With r²SCAN+rVV10, we obtain for NaYTe2 (sodium yttrium telluride) in R-3m a computed E_g^dir of 2.49 eV and a computed band-gap energy (incl. SOC) of 1.20 eV.
Calculations on Ti2Nb3Mo2 intermetallic in C2/m with r²SCAN yield a mean atomic volume of 16.9 Å³/atom.
With r²SCAN, we obtain for La7VO7Se5 in Cmcm a modulus of rigidity of 35.4 GPa, a modulus of elasticity of 92.0 GPa, a Poisson ratio of 0.30, a calculated density of 6.08 g/cm^3, a B of 75.8 GPa and a Ranganathan–Ostoja-Starzewski anisotropy index of 0.62.
Calculations on Ta2Cr3Ga intermetallic in R-3m with r²SCAN yield a B_0 of 235 GPa.